{"compound": "wolframite-type zinc tungstate", "system": "-1% (100) biaxial strain", "method": "PBE", "remark": "doubtful", "hole mass (harmonic mean over directions) [m_e]": 2.086}
{"compound": "SiSe2", "space_group": "Ibam", "system": "-1.2% uniaxial strain along [001]", "method": "PBE+D3(BJ)", "hole mass (harmonic mean over directions) [m_e]": 1.187, "energy relative to the unstrained cell [meV/atom]": 1.241, "uniaxial stress, positive in tension [GPa]": -1.061}
{"compound": "TaNbO5", "space_group": "Cm", "system": "-1.5% (001) biaxial strain", "method": "r2SCAN", "hole mass (harmonic mean over directions) [m_e]": 1.288, "mean in-plane stress, positive in tension [GPa]": -2.619}
{"compound": "SnGeSi2O8", "space_group": "P3", "system": "under 4 GPa pressure", "method": "optB88-vdW", "hole mass (harmonic mean over directions) [m_e]": 1.978}
{"compound": "ordered Ga0.75Al0.25N", "space_group": "Pm", "system": "under 16 GPa pressure", "method": "PBEsol", "hole mass (harmonic mean over directions) [m_e]": 0.621}
{"compound": "BaSnS2", "space_group": "P21/c", "system": "under uniaxial strain of -1% in the [010] direction", "method": "r2SCAN", "hole mass (harmonic mean over directions) [m_e]": 0.518, "energy relative to the unstrained cell [meV/atom]": 0.403, "uniaxial stress, positive in tension [GPa]": -0.443}
{"compound": "SnSi2O6", "space_group": "C2", "system": "+2% uniaxial strain along [001]", "method": "rev-vdW-DF2", "hole mass (harmonic mean over directions) [m_e]": 3.032, "energy relative to the unstrained cell [meV/atom]": 1.203, "uniaxial stress, positive in tension [GPa]": 1.427}
{"compound": "Li2TaNbO6", "space_group": "P4/m", "system": "at 5 GPa", "method": "PBE", "hole mass (harmonic mean over directions) [m_e]": 1.790}
{"compound": "LiAgCl2", "space_group": "R-3m", "system": "-1% uniaxial strain along [0001]", "method": "PBE+D3(BJ)", "hole mass (harmonic mean over directions) [m_e]": 0.996, "energy relative to the unstrained cell [meV/atom]": 0.217, "uniaxial stress, positive in tension [GPa]": -0.358}
{"compound": "Y2ScGaN4", "space_group": "R3m", "method": "r2SCAN+rVV10", "hole mass (harmonic mean over directions) [m_e]": 0.648}
{"compound": "BaCaTi2O6", "space_group": "P4/mmm", "system": "+1% uniaxial strain along [001]", "method": "PBEsol", "remark": "doubtful", "hole mass (harmonic mean over directions) [m_e]": 1.167}
{"compound": "LiAlSe2", "space_group": "R-3m", "method": "PBE+D3(BJ)", "hole mass (harmonic mean over directions) [m_e]": 0.482}
{"compound": "Pb2ZrSnO6", "space_group": "P4/mmm", "method": "r2SCAN+rVV10", "remark": "doubtful", "hole mass (harmonic mean over directions) [m_e]": 1.629}
{"compound": "Rb4GaVF12", "space_group": "P-3m1", "system": "+3% uniaxial strain along [0001], other dimensions held", "method": "PBEsol", "remark": "doubtful", "hole mass (harmonic mean over directions) [m_e]": 6.449}
{"compound": "InGa3Al2N6", "space_group": "Cm", "system": "+2% (001) biaxial strain", "method": "r2SCAN", "remark": "doubtful", "hole mass (harmonic mean over directions) [m_e]": 0.643}
{"compound": "LiSbO2", "space_group": "R-3m", "method": "PBE+D3(BJ)", "hole mass (harmonic mean over directions) [m_e]": 1.099, "shear modulus (Hill average) [GPa]": 28.10, "Young's modulus (Hill average) [GPa]": 75.31, "elastic constant C11 [GPa]": 148.9, "elastic constant C12 [GPa]": 71.81}
{"compound": "titanium orthosilicate", "space_group": "C2", "system": "biaxially strained by +2% in the (001) plane, cell otherwise fixed", "method": "PBE", "remark": "doubtful", "hole mass (harmonic mean over directions) [m_e]": 1.855}
{"compound": "MgPb2TeO6", "space_group": "Fm-3m", "system": "-0.75% (001) biaxial strain", "method": "r2SCAN", "remark": "doubtful", "hole mass (harmonic mean over directions) [m_e]": 0.684}
{"compound": "Ge2Bi2Te5", "space_group": "Cm", "method": "GLLB-SC", "hole mass (harmonic mean over directions) [m_e]": 0.152}
{"compound": "CdZn2Se3", "space_group": "P3m1", "system": "under uniaxial strain of +1% in the [11-20] direction", "method": "GLLB-SC", "hole mass (harmonic mean over directions) [m_e]": 0.351}
{"compound": "La2ScAl3O9", "space_group": "Cmmm", "system": "cell parameters taken from La2YAl3O9", "method": "r2SCAN", "hole mass (harmonic mean over directions) [m_e]": 0.862}
{"compound": "NaTlO", "space_group": "P63mc", "method": "r2SCAN", "hole mass (harmonic mean over directions) [m_e]": 1.675}
{"compound": "CsLiO", "space_group": "P63/mmc", "method": "PBEsol", "hole mass (harmonic mean over directions) [m_e]": 0.766}
{"compound": "LaYAlGaO6", "space_group": "R3", "system": "-1.5% (0001) biaxial strain", "method": "r2SCAN", "hole mass (harmonic mean over directions) [m_e]": 1.650}
{"compound": "CuBiSeCl2", "space_group": "Cmcm", "system": "cell parameters taken from CuBiSCl2", "method": "rev-vdW-DF2", "remark": "doubtful", "hole mass (harmonic mean over directions) [m_e]": 1.126}
{"compound": "CuPt-ordered In0.5Ga0.5P", "system": "+1.5% (0001) biaxial strain", "method": "mBJ", "hole mass (harmonic mean over directions) [m_e]": 0.256}
{"compound": "ordered W0.25Mo0.75Te2", "space_group": "Pmm2", "system": "-0.8% (010) biaxial strain", "method": "TASK", "hole mass (harmonic mean over directions) [m_e]": 0.663}
{"compound": "AgCuCl2", "space_group": "R-3m", "method": "r2SCAN", "hole mass (harmonic mean over directions) [m_e]": 0.998}
{"compound": "La3Al3N2O6", "space_group": "Cm", "system": "under uniaxial strain of +3% in the [010] direction", "method": "PBEsol", "remark": "doubtful", "hole mass (harmonic mean over directions) [m_e]": 3.621}
{"compound": "WMoSeTe2S", "space_group": "P3m1", "system": "+1.5% (0001) biaxial strain", "method": "rev-vdW-DF2", "hole mass (harmonic mean over directions) [m_e]": 0.957, "energy relative to the unstrained cell [meV/atom]": 5.624, "mean in-plane stress, positive in tension [GPa]": 2.760}
{"compound": "Ge2Sc2Te5", "space_group": "Cm", "method": "PBE", "hole mass (harmonic mean over directions) [m_e]": 0.268}
{"compound": "Cs2BaV4O12", "space_group": "P4/mmm", "method": "PBE+U", "hole mass (harmonic mean over directions) [m_e]": 2.778}